{"formula": "α-cristobalite SiO2(101) with a single-silanol density of 4.9 nm⁻²", "case": "band of the torsion of OH bonded to Si (the 3rd highest in wavenumber of 3 such; one mode per cell) at the reacting site after the step O-H* + SiMe2(NMe2)2 → O-SiMe(NMe2)2* + CH4, 1.6 nm² cell", "xc": "PBEsol", "remark": "such values missed their lab check in r2SCAN+rVV10; the product may have lower forms; less sure, as it couples to atoms that were held", "harmonic wavenumber [cm-1]": 696}
{"formula": "Si", "case": "carbon–aluminum complex (C_i–Al_Si), charge -1, Cs symmetry, local vibrational mode: the 3rd highest of 3, mostly of atoms other than the defect's C", "xc": "r2SCAN", "harmonic wavenumber [cm-1]": 541, "harmonic wavenumber (64-site cell, one k-point) [cm-1]": 539}